Y6CSe3S2 (C2/m) by PET-MAD-S 1.6 (machine-learned potential) => lowest optical phonon at the zone centre (negative if imaginary) 98.16 cm⁻¹